Crystal, Symmetry, Functional, Result
Cs4Cu6O5, P31m, r²SCAN+U, mass density 4.63 g/cm3; decomposition energy (negative if stable) 9 meV/atom
Ω-MoU2, -, r²SCAN+rVV10, mass density 17.77 g/cm3; decomposition energy (negative if stable) 41 meV/atom; cohesive energy per atom 5.96 eV/atom; N(E_F) 1.33 per eV per atom